Simulation summary

AlN (F-43m) | GW (G0W0@r²SCAN) | calculated Eg 5.03 eV [expt.: band gap 5.4 eV (zincblende, indirect)]
rhombohedral ordered Cd0.25Zn0.75Se0.5Te0.5 (No. 160), +1.5% uniaxial strain parallel to [11-20] | HSE06 | calculated minimum direct energy gap 0.856 eV | E_strain 1.116 meV per atom | σ (uniaxial, tension positive) 0.861 GPa
triclinic ordered LiZn0.5Cd0.5InSe3 (No. 1) | sX-LDA | electron effective mass 0.17 m0
cubic CdLaAuGa (No. 216) | r2SCAN | lowest optical-branch frequency at the BZ center (negative for an imaginary mode) 74.40 cm⁻¹